Calculated properties

DFT (r2SCAN) predicts that monoclinic Zr₃ScC₄ (space group P2/c) has a real part of the dielectric constant at a wavelength of 633 nm of -2.0 and an imaginary part of the dielectric function at 633 nm of 12.
DFT (r2SCAN) predicts that Sr3Au4P2 (space group C2/m) has a ⟨V_Bader⟩(Sr) of 18.4 Å^3, a ⟨V_Bader⟩(Au) of 27.7 Å^3 and a ⟨V_Bader⟩(P) of 24.7 Å^3.
DFT (r2SCAN) predicts that rhombohedral GaZn₂Mg₄ (space group R3̄m) has a formation energy from the elements of -0.03 eV atom⁻¹.
r2SCAN+rVV10 predicts that AgReO2F4 (space group P-421m) has a m* of holes parallel to the (001) plane of 5.3 m_e.
DFT (r2SCAN) gives tetragonal Al₄Ni₅Mn (space group P4/mmm) a 3d-projected electron count per Mn site in the occupied bands of 5.6, a band center ε_3d − EF of occupied Mn states of -3.00 eV, a 3d-projected electron count per Ni site in the occupied bands of 8.9, a band center ε_3d − EF of occupied Ni states of -2.45 eV, a 3p-projected electron count per Al site in the occupied bands of 2.5 and a band center ε_3p − EF of occupied Al states of -4.55 eV.
DFT (r2SCAN) predicts that orthorhombic AmLiRbO₃ (space group Cmcm) has a closest Li–O contact distance of 1.91 Å, a closest Am–O contact distance of 2.23 Å and a closest Rb–O contact distance of 3.01 Å.
r2SCAN+rVV10 gives orthorhombic trithallium lead pentabromide an average Bader charge of Tl of 0.68 e, an average Bader charge of Pb of 1.20 e and an average Bader charge of Br of -0.65 e.
r2SCAN+U gives orthorhombic NpPtNi₂O₈ (space group Cmmm) an abs(m_spin) on Ni (SOC) of 1.57 Bohr magnetons, an abs(m_spin) on Np (SOC) of 0.96 Bohr magnetons and a spin contribution to the total magnetic moment with SOC of 4.97 μB per formula unit.
DFT (r2SCAN) predicts that rhombohedral Zn₁₅Rh₂La₂ (space group R3̄m) has a ⟨V_Bader⟩(La) of 22.0 Å^3, a ⟨V_Bader⟩(Rh) of 18.5 Å^3 and a ⟨V_Bader⟩(Zn) of 15.1 Å^3.
r2SCAN+rVV10 shifted to the HSE06 gap gives triclinic C₁₄H₁₁Cl₃N₄O₂ (space group P1̄) a lowest photon energy with direct absorption coefficient α_dir ≥ 1 μm⁻¹ of 4.31 eV, a theoretical blueshift of the absorption onset from the bandgap of 0.05 eV, a lowest photon energy with direct absorption coefficient α_dir ≥ 10 μm⁻¹ of 4.31 eV, a direct absorption coefficient at 589 nm of 0.00 per μm and an ideal solar cell efficiency for a 0.5 μm thick absorber with direct absorption only of 0.0 %.
r2SCAN shifted to the HSE06 gap predicts that hexagonal CuMg₂Ca₂P₃ (space group P6₃/mmc) has a theoretical blueshift of the absorption onset from the bandgap of 1.13 eV, a lowest photon energy with direct absorption coefficient α_dir ≥ 10 μm⁻¹ of 2.83 eV, a direct absorption coefficient at 589 nm of 0.00 per μm and an ideal solar cell efficiency for a 0.5 μm thick absorber with direct absorption only of 6.9 %.
DFT (r2SCAN) gives tetragonal GdRaB₁₂ (space group P4/mmm) a 5d-projected electron count per Gd site in the occupied bands of 1.6, a band center ε_5d − EF of occupied Gd states of -4.38 eV, a 4f-projected electron count per Gd site in the occupied bands of 7.1, a band center ε_4f − EF of occupied Gd states of -6.39 eV, a 2p-projected electron count per B site in the occupied bands of 2.5 and a band center ε_2p − EF of occupied B states of -5.43 eV.
DFT (r2SCAN) predicts that orthorhombic InRu₂Sc₈ (space group Imm2) has an interband part of Im ε(ω) at a photon energy of 3 eV of 16 and an interband part of Im ε(ω) at a photon energy of 5 eV of 6.6.
DFT (r2SCAN) gives CsCl-type NiMn a volume-normalized absorption cross section of a small nanosphere in water (400–700 nm) of 19 μm²/μm³ and a volume-normalized absorption cross section of a small nanosphere in water (700–1350 nm) of 8.3 μm²/μm³.
DFT (r2SCAN) predicts that orthorhombic GaCo₂Sc₂ (space group Immm) has a single-crystal elastic constant C44 of 26.5 GPa, a single-crystal elastic constant C55 of 51.8 GPa and a single-crystal elastic constant C66 of 63.8 GPa.
r2SCAN+rVV10 gives orthorhombic NbAg₃Cl₈ (space group C222) a CBM effective mass of 4.10 m_e.
DFT (r2SCAN) gives cubic Ga₃RhSc (space group Pm3̄m) a closest Rh–Ga contact distance of 2.60 Å, a minimum Ga–Ga interatomic distance of 2.70 Å and a closest Sc–Ga contact distance of 2.83 Å.
DFT (r2SCAN) predicts that tetragonal Pt₄PdCa₅ (space group P4/mmm) has a resistivity–mean free path product along the worst axis of 32.2 ×10⁻¹⁶ Ω m².
r2SCAN+rVV10 gives monoclinic C₆H₁₈N₂O₆S₂Zn (space group C2/c) a ⟨V_Bader⟩(N) of 13.7 Å^3, a ⟨V_Bader⟩(H) of 5.6 Å^3, a ⟨V_Bader⟩(Zn) of 10.9 Å^3, a ⟨V_Bader⟩(C) of 8.2 Å^3, a ⟨V_Bader⟩(O) of 16.5 Å^3 and a ⟨V_Bader⟩(S) of 12.7 Å^3.
r2SCAN+SOC gives orthorhombic NbCa₂N₃ (space group Cmc2₁) a spin splitting of the valence band of 6 meV and a magnitude of the conduction-band spin splitting of 76 meV.
r2SCAN+rVV10 gives rhombohedral SnTi₄Te₈ (space group R3̄m) a total DOS at the Fermi energy calculated with SOC of 0.59 per eV per atom.
DFT (r2SCAN) predicts that monoclinic Y₅CS₅ (space group C2/m) has a hyperbolic bandwidth of 0.01 eV and a ⟨ε2^inter⟩ (800–2500 nm) of 1.3.
DFT (r2SCAN) predicts that Co3Ni (space group Pmmn) has a minimum Co–Co interatomic distance of 2.45 Å and a closest Co–Ni contact distance of 2.46 Å.
DFT (r2SCAN) gives orthorhombic Ba₅B₃O₉CN (space group C222₁) a single-crystal elastic constant C11 of 124 GPa, a single-crystal elastic constant C12 of 44.7 GPa, a single-crystal elastic constant C13 of 52.3 GPa, a single-crystal elastic constant C22 of 92.5 GPa, a single-crystal elastic constant C23 of 46.7 GPa and a single-crystal elastic constant C33 of 99.7 GPa.